DFT results

the reaction of adsorbed Ta(CH<sub>3</sub>CH(CH<sub>2</sub>)CH<sub>3</sub>)I4 with adsorbed H to give adsorbed TaI<sub>4</sub> and CH<sub>3</sub>CH(CH<sub>3</sub>)CH<sub>3</sub> on Al-terminated Al<sub>3</sub>Ta(110) was studied in rev-vdW-DF2 (remark: this method missed its lab check), where its reaction barrier referenced to the separately adsorbed reactants equals 0.49 eV.

the reaction Ru(EtCp)* + H* → Ru* + EtCpH* on Ru(10-11) (EtCpH: 1-ethylcyclopentadiene) was studied in r2SCAN+rVV10//rev-vdW-DF2 (remark: the same calculation in rev-vdW-DF2 missed its lab check; the saddle is only one stage's, and another may be higher; DFT didn't follow the whole path), where its reaction barrier referenced to the separately adsorbed reactants equals 2.40 eV.